DFT results

Formula	System	Theory	Remark	Result
Zr(NMe2)4 adsorbed on bare monoclinic HfO2(-111)	coverage 0.76 × 10¹⁴ cm⁻², molecular state	r2SCAN+rVV10	-	surface distortion energy 1.36 eV; adsorbate strain energy (distortion/interaction analysis) 2.35 eV; interaction energy between the deformed adsorbate and the deformed surface -7.57 eV; ΔE_c,nl on adsorption (nonlocal dispersion term) -1.16 eV
AlCl3 adsorbed on bare zinc-blende ZnS(110)	coverage 0.82 × 10¹⁴ cm⁻², molecular state	r2SCAN+rVV10	-	surface distortion energy 0.52 eV; adsorbate strain energy (distortion/interaction analysis) 0.82 eV; interaction energy between the deformed adsorbate and the deformed surface -3.36 eV; ΔE_c,nl on adsorption (nonlocal dispersion term) -0.36 eV; ZPE change on adsorption 0.03 eV; top harmonic vibrational wavenumber of the adsorbate 557 cm-1
GaMe3 adsorbed on bare θ-TaN(0001), ending in Ta	coverage 1.12 per nm², intact	r2SCAN+rVV10	the surface is metastable, as it has a lower form; at best metastable, as a reacted form is lower in r2SCAN+rVV10	surface distortion energy 0.23 eV; adsorbate strain energy (distortion/interaction analysis) 1.87 eV; interaction energy between the deformed adsorbate and the deformed surface -4.63 eV; ΔE_c,nl on adsorption (nonlocal dispersion term) -0.57 eV
HBr adsorbed on Ru(0001), with a full layer of H in fcc hollows	coverage 0.99 per nm², intact	r2SCAN+rVV10	-	surface distortion energy 0.00 eV; adsorbate strain energy (distortion/interaction analysis) 0.00 eV; interaction energy between the deformed adsorbate and the deformed surface -0.21 eV; ΔE_c,nl on adsorption (nonlocal dispersion term) -0.13 eV; ZPE change on adsorption 0.01 eV; top harmonic vibrational wavenumber of the adsorbate 2435 cm-1
H2Se on unpassivated, bare Cu(111)	coverage 1.14 × 10¹⁴ cm⁻², molecular state	r2SCAN+rVV10	-	surface distortion energy 0.04 eV; adsorbate strain energy (distortion/interaction analysis) 0.00 eV; interaction energy between the deformed adsorbate and the deformed surface -0.68 eV; ΔE_c,nl on adsorption (nonlocal dispersion term) -0.22 eV; ZPE change on adsorption 0.04 eV; top harmonic vibrational wavenumber of the adsorbate 2343 cm-1
CF2 adsorbed on bare β-Ga2O3(010)	coverage 0.73 per nm², intact	r2SCAN+rVV10	the surface is metastable, as it has a lower form; at best metastable, as a reacted form is lower in r2SCAN+rVV10; a bond of the surface opens	surface distortion energy 2.72 eV; adsorbate strain energy (distortion/interaction analysis) 0.17 eV; interaction energy between the deformed adsorbate and the deformed surface -5.56 eV; ΔE_c,nl on adsorption (nonlocal dispersion term) -0.15 eV; ZPE change on adsorption 0.12 eV; top harmonic vibrational wavenumber of the adsorbate 1078 cm-1
CF3COOH adsorbed on bare Ir(111)	coverage 0.98 per nm², intact	r2SCAN+rVV10	-	surface distortion energy 0.17 eV; adsorbate strain energy (distortion/interaction analysis) 2.94 eV; interaction energy between the deformed adsorbate and the deformed surface -4.05 eV; ΔE_c,nl on adsorption (nonlocal dispersion term) -0.51 eV
SiF2 adsorbed on a bare RuAl(110) slab	coverage 1.00 × 10¹⁴ cm⁻², molecular state	r2SCAN+rVV10	-	surface distortion energy 0.09 eV; adsorbate strain energy (distortion/interaction analysis) 0.00 eV; interaction energy between the deformed adsorbate and the deformed surface -3.55 eV; ΔE_c,nl on adsorption (nonlocal dispersion term) -0.23 eV; ZPE change on adsorption 0.06 eV; top harmonic vibrational wavenumber of the adsorbate 848 cm-1
TaI5 on α-cristobalite SiO2(101) with 4.9 single silanols per nm²	coverage 0.61 × 10¹⁴ cm⁻², molecular state	r2SCAN+rVV10	-	surface distortion energy 0.42 eV; adsorbate strain energy (distortion/interaction analysis) 0.47 eV; interaction energy between the deformed adsorbate and the deformed surface -2.02 eV; ΔE_c,nl on adsorption (nonlocal dispersion term) -0.56 eV; ZPE change on adsorption 0.01 eV; top harmonic vibrational wavenumber of the adsorbate 203 cm-1
Hf(NMe2)4 adsorbed on chlorinated rutile TiO2(110), with 2.6 terminal Cl and 2.6 bridging Cl per nm²	coverage 0.87 × 10¹⁴ cm⁻², molecular state	r2SCAN+rVV10	partly dissociated, with a bond stretched by over 18%; the gap nearly closes, so it's sensitive to the cell and method; at best metastable, as a reacted form is lower in r2SCAN+rVV10	surface distortion energy 2.24 eV; adsorbate strain energy (distortion/interaction analysis) 2.39 eV; interaction energy between the deformed adsorbate and the deformed surface -6.08 eV; ΔE_c,nl on adsorption (nonlocal dispersion term) -1.07 eV
CO adsorbed on a bare GaN(10-10) slab	coverage 1.01 × 10¹⁴ cm⁻², molecular state	r2SCAN+rVV10	-	surface distortion energy 1.67 eV; adsorbate strain energy (distortion/interaction analysis) 0.23 eV; interaction energy between the deformed adsorbate and the deformed surface -2.62 eV; ΔE_c,nl on adsorption (nonlocal dispersion term) -0.13 eV; ZPE change on adsorption 0.10 eV; top harmonic vibrational wavenumber of the adsorbate 1804 cm-1
SiBr4 on fluorinated α-Al2O3(0001), bridging F density 15.3 × 10¹⁴ cm⁻²	coverage 0.73 × 10¹⁴ cm⁻², molecular state	r2SCAN+rVV10	-	surface distortion energy 0.00 eV; adsorbate strain energy (distortion/interaction analysis) 0.00 eV; interaction energy between the deformed adsorbate and the deformed surface -0.37 eV; ΔE_c,nl on adsorption (nonlocal dispersion term) -0.30 eV; ZPE change on adsorption 0.01 eV; top harmonic vibrational wavenumber of the adsorbate 490 cm-1
MoCl5 on O-precovered W(110) (half monolayer, threefold hollows, 2×1 periodicity)	coverage 0.88 × 10¹⁴ cm⁻², molecular state	r2SCAN+rVV10	at best metastable, as a reacted form is lower in r2SCAN+rVV10	surface distortion energy 0.16 eV; adsorbate strain energy (distortion/interaction analysis) 0.72 eV; interaction energy between the deformed adsorbate and the deformed surface -3.32 eV; ΔE_c,nl on adsorption (nonlocal dispersion term) -0.62 eV; ZPE change on adsorption 0.01 eV; top harmonic vibrational wavenumber of the adsorbate 431 cm-1
Ti(NMe2)4 adsorbed on bare NiSi(010), in the setting Pnma, whose b is the shortest axis	coverage 0.44 per nm², intact	r2SCAN+rVV10	the thin slab distorts; the surface is metastable, as it has a lower form	surface distortion energy 0.48 eV; adsorbate strain energy (distortion/interaction analysis) 2.41 eV; interaction energy between the deformed adsorbate and the deformed surface -5.83 eV; ΔE_c,nl on adsorption (nonlocal dispersion term) -1.12 eV
EtNH2 adsorbed on bare CoSi2(111), ending in a Si-Co-Si trilayer	coverage 0.91 per nm², intact	r2SCAN+rVV10	-	surface distortion energy 0.06 eV; adsorbate strain energy (distortion/interaction analysis) 0.04 eV; interaction energy between the deformed adsorbate and the deformed surface -1.64 eV; ΔE_c,nl on adsorption (nonlocal dispersion term) -0.27 eV
WF6 on O-terminated TiN(111), with 1 ML O in the next-layer N sites and 1/3 of the O atoms capped by H	coverage 1.08 × 10¹⁴ cm⁻², molecular state	r2SCAN+rVV10	an idealized termination	surface distortion energy 0.11 eV; adsorbate strain energy (distortion/interaction analysis) 0.21 eV; interaction energy between the deformed adsorbate and the deformed surface -1.29 eV; ΔE_c,nl on adsorption (nonlocal dispersion term) -0.27 eV
adsorbed Si2H6 on hydroxylated bixbyite-type Y2O3(111), 3.1 bridging OH/nm²	coverage 0.52 × 10¹⁴ cm⁻², molecular state	r2SCAN+rVV10	-	surface distortion energy 0.81 eV; adsorbate strain energy (distortion/interaction analysis) 2.39 eV; interaction energy between the deformed adsorbate and the deformed surface -4.39 eV; ΔE_c,nl on adsorption (nonlocal dispersion term) -0.36 eV
benzaldehyde adsorbed on bare Cu2O(111)	coverage 0.81 × 10¹⁴ cm⁻², molecular state	r2SCAN+rVV10	-	surface distortion energy 0.85 eV; adsorbate strain energy (distortion/interaction analysis) 0.26 eV; interaction energy between the deformed adsorbate and the deformed surface -2.80 eV; ΔE_c,nl on adsorption (nonlocal dispersion term) -0.62 eV
Mo(C6H6)2 adsorbed on Si(100)-(2×1) with one OH and one H per dimer, all OH on the same side of the row	coverage 0.85 × 10¹⁴ cm⁻², molecular state	r2SCAN+rVV10	the gap nearly closes, so it's sensitive to the cell and method	surface distortion energy 0.07 eV; adsorbate strain energy (distortion/interaction analysis) 0.03 eV; interaction energy between the deformed adsorbate and the deformed surface -0.81 eV; ΔE_c,nl on adsorption (nonlocal dispersion term) -0.44 eV
Hf(NEtMe)4 adsorbed on fluorinated monoclinic ZrO2(-111), with 18.0 F per nm²	coverage 0.75 × 10¹⁴ cm⁻², molecular state	r2SCAN+rVV10	partly dissociated, with a bond stretched by over 18%; the surface is metastable, as it has a lower form; a bond of the surface opens	surface distortion energy 2.43 eV; adsorbate strain energy (distortion/interaction analysis) 2.10 eV; interaction energy between the deformed adsorbate and the deformed surface -6.10 eV; ΔE_c,nl on adsorption (nonlocal dispersion term) -0.80 eV
BF3 on beta-Si3N4 (0001) having 6.0 OH/nm² plus 6.0 NH/nm²	coverage 0.67 × 10¹⁴ cm⁻², molecular state	r2SCAN+rVV10	the surface is metastable, as it has a lower form; a bond of the surface opens	surface distortion energy 1.47 eV; adsorbate strain energy (distortion/interaction analysis) 1.84 eV; interaction energy between the deformed adsorbate and the deformed surface -4.22 eV; ΔE_c,nl on adsorption (nonlocal dispersion term) -0.21 eV; ZPE change on adsorption 0.02 eV; top harmonic vibrational wavenumber of the adsorbate 1193 cm-1
MoF6 adsorbate on (2×1)-reconstructed diamond(100) terminated by one H per surface dimer atom	coverage 0.99 × 10¹⁴ cm⁻², molecular state	r2SCAN+rVV10	the gap nearly closes, so it's sensitive to the cell and method	surface distortion energy 0.00 eV; adsorbate strain energy (distortion/interaction analysis) 0.06 eV; interaction energy between the deformed adsorbate and the deformed surface -0.62 eV; ΔE_c,nl on adsorption (nonlocal dispersion term) -0.22 eV
atomic F adsorbed on GaAs(100)-(2×2), ending in As dimers with one H each	0.78 adsorbates per nm²	r2SCAN+rVV10	a self-trapped state could be lower; the gap nearly closes, so it's sensitive to the cell and method	surface distortion energy 0.74 eV; interaction energy between the deformed adsorbate and the deformed surface -3.86 eV; ΔE_c,nl on adsorption (nonlocal dispersion term) -0.06 eV; ZPE change on adsorption 0.04 eV; top harmonic vibrational wavenumber of the adsorbate 501 cm-1
Ta(NMe2)5 adsorbed on a free monolayer of MoS2, with one top S in 16 missing	coverage 0.72 × 10¹⁴ cm⁻², molecular state	r2SCAN+rVV10	the gap nearly closes, so it's sensitive to the cell and method	surface distortion energy 0.00 eV; adsorbate strain energy (distortion/interaction analysis) 0.01 eV; interaction energy between the deformed adsorbate and the deformed surface -0.89 eV; ΔE_c,nl on adsorption (nonlocal dispersion term) -0.70 eV